We ran PW91 on a (110) slab of B2 AlIr (12.7 Å film) and found that its density of states within about 0.2 eV of the Fermi level is 0.279 states/eV per atom.
We ran optB88-vdW on a 2D sheet of AsClCuSc [R3m] (1 layer) and found that its density of states within about 0.2 eV of the Fermi level is 0.990 states/eV per atom.
We ran PBEsol on the (111) surface of LuGa3 [Pm-3m] (9.6 Å film) (remark: doubtful) and found that its density of states within about 0.2 eV of the Fermi level is 0.528 states/eV per atom.
When Fe5Co [Cmmm] is calculated with BLYP, the density of states within about 0.2 eV of the Fermi level is 0.691 states/eV per atom, the spin polarisation near the Fermi level is 19.36 % and the largest spin moment on one atom is 2.529 μB.
When a (110) slab of AlCo$_2$Ta [P4/mmm] (3.9 Å film) is calculated with r²SCAN, the density of states within about 0.2 eV of the Fermi level is 0.970 states/eV per atom.
When a (100) slab of GeSiTi [Fdd2] (4.9 Å film) is calculated with PBE, the density of states within about 0.2 eV of the Fermi level is 0.497 states/eV per atom.
We ran PBE on a (010) slab of B$_4$Nb$_2$ScV [Amm2] (8.3 Å film) and found that its density of states within about 0.2 eV of the Fermi level is 0.707 states/eV per atom.
We ran PBEsol on a (100) slab of SbSn [I$\bar{4}$m2] (6.0 Å film) and found that its density of states within about 0.2 eV of the Fermi level is 0.514 states/eV per atom.